Simulation summary

DFT (PBEsol) run on rhombohedral Zr₇B₁₀N₂ (R3̄m, rhombohedral) finished: fully quasi-harmonic average linear thermal expansivity at 300 K using the PBEsol functional = 5.2 ppm/°C, fraction of the positive thermal expansion canceled by negative-Grüneisen modes at 300 K (PBEsol) = 0.0 %
r2SCAN meta-GGA run on NaTl2Sn (P4/mmm) finished: net magnetization = 0.0 μB per atom
r2SCAN+rVV10, from the optical spectrum run on KPtSi (Pnma) finished: free-carrier plasma energy = 3.20 eV
r2SCAN+rVV10 run on orthorhombic Tl₂BaBr₄ (Pmmn, orthorhombic) finished: conduction-band density of states effective mass = 1.10 m₀, smallest principal value of the conduction-band effective mass tensor = 0.30 m₀, energy of the next band above the CBM at the same k-point, relative to the CBM = 0.48 eV, hole density-of-states effective mass = 2.88 m₀, lowest hole effective mass in any crystal direction = 0.55 m₀, VB1–VB2 splitting at the VBM = 0.00 eV
r2SCAN+rVV10 run on rhombohedral CdInAsS (R3m, rhombohedral) finished: mean atomic volume = 27 Å^3/atom
r2SCAN meta-GGA run on UOI4 (I4/m) finished: best-axis power factor S²σ at optimal electron doping at 600 K for a relaxation time of 10 fs = 13.1 μW/(cm K²), p-type PF_max (best axis, 600 K, τ = 10 fs) = 27.2 μW/(cm K²), electron m*_cond at n = 10²⁰ cm⁻³ and 600 K = 12.46 m₀, conductivity effective mass at a hole concentration of 10²⁰ cm⁻³ and 600 K = 1.56 m₀, two-signed Seebeck coefficient S (T = 600 K) = -133 uV/K
r2SCAN meta-GGA run on hexagonal La₂Mg₃Al (P6₃/mmc, hexagonal) finished: E_form = -0.2 eV/atom
HSE06 hybrid DFT run on rhombohedral BeNiF₆ (R3̄, rhombohedral) finished: E_form = -2.1 eV/atom
PBEsol, quasi-harmonic to first order run on orthorhombic NaPdIn₄ (Pmma, orthorhombic) finished: average linear thermal expansion coefficient at 300 K (PBEsol) = 23.0 ppm/°C, PBEsol Grüneisen parameter γ at 300 K = 1.88, (∂P/∂T)_V at 300 K from PBEsol = 3.33 MPa/K
r2SCAN meta-GGA run on monoclinic CsSb₂F₇ (C2, monoclinic) finished: net magnetization = 0.0 μB per atom
r2SCAN meta-GGA run on Ca2Pb7F18 (P42/mnm) finished: ε∞ = 2.98, frequency of the lowest-lying optical mode = 41 1/cm, frequency of the highest phonon mode = 364 1/cm
r2SCAN meta-GGA run on rhombohedral Th₃Pd₂ (R3̄, rhombohedral) finished: mean atomic volume = 26 Å^3/atom
r2SCAN+rVV10 run on monoclinic ScHf₃Si₄ (Pm, monoclinic) finished: crystal density = 8.45 g/cm³, energy relative to competing phases = 14 meV per atom, atomisation energy per atom = 6.31 eV/atom, N(EF) = 0.40 per eV per atom
r2SCAN's bands with HSE06's correction to the gap (with spin-orbit coupling) run on rhombohedral BaSrSeS (R3m, rhombohedral), temperature: 300, carriers: electrons, doping: 19 finished: calculated Eg (with SOC) = 2.90 eV
r2SCAN meta-GGA run on orthorhombic indium oxyiodide (InOI) (Pmmn, orthorhombic) finished: average in-plane electron effective mass (r2SCAN) = 0.24 m₀
HSE06 hybrid DFT run on cubic PtBe₂ (Fm3̄m, cubic) finished: crystal density = 9.36 g/cm³
r2SCAN meta-GGA run on LuCo3O6 (Cmcm) finished: net magnetization = 0.0 μB per atom
HSE06 hybrid DFT run on orthorhombic Rb₃AgPdO₄ (Cmcm, orthorhombic) finished: calculated bandgap = 2.1 eV
r2SCAN meta-GGA run on orthorhombic NbIrB (Pnma, orthorhombic) finished: E_form = -0.6 eV/atom
r2SCAN meta-GGA run on TcN (P63/mmc) finished: crystal density = 9.71 g/cm³, energy relative to competing phases = 179 meV per atom, N(EF) = 0.63 per eV per atom
r2SCAN+rVV10 run on Hg4NbCl6 (P-31m) finished: smallest principal plasma frequency ħω_p = 0.34 eV, fraction of incident solar radiation absorbed by a flat surface = 47 %, LSPR quality factor −ε′/ε″ (λ = 633 nm) = 0.02, reflectivity at 633 nm = 55 %, light transmittance τv of a layer of thickness 10 nm under daylight illumination = 83 %, polarization contrast in reflectance at 633 nm = 50 points
r2SCAN meta-GGA run on KNaCdO2 (C2/c) finished: E_form = -1.3 eV/atom
r2SCAN meta-GGA run on tetragonal CeRu₂P₂ (I4/mmm, tetragonal) (remark: the magnetic order is undecided) finished: largest atomic magnetic moment = 0.71 μ_B, saturation magnetic polarisation Js = 0.09 T, magnitude of the spin polarization at the Fermi level = 30 %, lowest energy among non-FM spin configurations, referenced to FM = 1.7 meV per magnetic atom
r2SCAN meta-GGA run on cubic Li₂AlGe (F4̄3m, cubic) finished: crystal density = 2.94 g/cm³, energy relative to competing phases = 226 meV per atom, atomisation energy per atom = 2.78 eV/atom, N(EF) = 0.58 per eV per atom
HSE06 hybrid DFT run on monoclinic NaBi(CO₃)₂ (C2/c, monoclinic) finished: E_form = -1.5 eV/atom
r2SCAN meta-GGA run on triclinic AuSb₈ (P1̄, triclinic) finished: net magnetization = 0.0 μB per atom
r2SCAN+rVV10 run on triclinic MgMnBr₅ (P1, triclinic) finished: mean atomic volume = 28 Å^3/atom
r2SCAN meta-GGA run on trigonal LiMnSe₂ (P3̄m1, trigonal) finished: transport spin polarisation Pt = 100 %, min. plasma freq. over all directions = 2.65 eV, intraband plasma frequency maximised over crystal directions = 2.76 eV, resistivity–mean free path product = 25.7 10⁻¹⁶ Ω m², product of bulk resistivity and mean free path along the most favourable axis = 23.3 10⁻¹⁶ Ω m², ρλ along the worst axis = 27.0 10⁻¹⁶ Ω m²
r2SCAN+rVV10 run on orthorhombic sodium hexafluorostannate (Na₂SnF₆) (Fddd, orthorhombic) finished: mean atomic volume = 15 Å^3/atom
r2SCAN meta-GGA run on RbZnAs (P-6m2) finished: crystal density = 4.41 g/cm³, energy relative to competing phases = -85 meV per atom, atomisation energy per atom = 2.27 eV/atom
HSE06 hybrid DFT run on monoclinic NbIBrCl₃ (P2₁, monoclinic) finished: calculated bandgap = 2.4 eV
r2SCAN meta-GGA run on hexagonal Ac₃RhIr₂Sn₃ (P6̄2m, hexagonal) finished: crystal density = 11.40 g/cm³, energy relative to competing phases = 2 meV per atom, atomisation energy per atom = 5.22 eV/atom, N(EF) = 0.73 per eV per atom